First-principles data

LDA on r2SCAN+rVV10 geometries gives a vacuum-separated HfO2 (111) slab containing 5 cation planes and constructed from the non-centrosymmetric orthorhombic structure (space group Pca2_1) (polar direction c, strained +3% along both in-plane directions, compensating ions added per 48 Å² cell: 1 OH⁻ on the positive side, 1 H⁺ on the negative side) (remark: not checked against measurements; sensitive to the arrangement of H) a vacuum level at the polarization's positive face minus that at its negative face of 0.78 eV.
HSE06 on r2SCAN+rVV10 geometries predicts that a free-standing (011) film of 4 cation layers cut from polar orthorhombic (Pca21) Hf0.5Zr0.5O2 (polar axis c, Hf and Zr in alternate planes, bare) (remark: not checked against measurements; it may have no barrier to the lower form; only metastable) has a vacuum level at the polarization's positive face minus that at its negative face of -0.54 eV.
PBEsol on r2SCAN+rVV10 geometries gives a vacuum-separated ZrO2 (011) slab containing 8 cation planes and constructed from the non-centrosymmetric orthorhombic structure (space group Pca2_1) (polar direction c, strained -3% along both in-plane directions, compensating ions added per 36 Å² cell: 1 OH⁻ on the positive side, 1 H⁺ on the negative side) (remark: not checked against measurements; it may have no barrier to the lower form; sensitive to the arrangement of H; only metastable) a vacuum level at the polarization's positive face minus that at its negative face of 0.86 eV.